{"compound": "VRu3", "space_group": "P63/mmc", "method": "r2SCAN", "reflection dip wavelength λ_dip [nm]": 720, "minimum reflectance of the dip [%]": 64}
{"compound": "ScPd6O8", "space_group": "No. 225", "method": "r2SCAN", "reflection dip wavelength λ_dip [nm]": 460, "minimum reflectance of the dip [%]": 29}
{"compound": "Ba3Si2N4", "space_group": "No. 74", "method": "r2SCAN", "reflection dip wavelength λ_dip [nm]": 560, "minimum reflectance of the dip [%]": 13}
{"compound": "Ni2La2GeSi", "space_group": "No. 99", "method": "r2SCAN", "reflection dip wavelength λ_dip [nm]": 490, "minimum reflectance of the dip [%]": 40}
{"compound": "RhCo3Sc2", "space_group": "No. 194", "method": "r2SCAN", "reflection dip wavelength λ_dip [nm]": 680, "minimum reflectance of the dip [%]": 55}
{"compound": "Sn6Ag3Li17", "space_group": "No. 157", "method": "r2SCAN", "reflection dip wavelength λ_dip [nm]": 740, "minimum reflectance of the dip [%]": 39}
{"compound": "RuCo3Y2", "space_group": "No. 194", "method": "r2SCAN", "reflection dip wavelength λ_dip [nm]": 520, "minimum reflectance of the dip [%]": 56}
{"compound": "Zr4C2PS", "space_group": "No. 187", "method": "r2SCAN", "reflection dip wavelength λ_dip [nm]": 540, "minimum reflectance of the dip [%]": 37}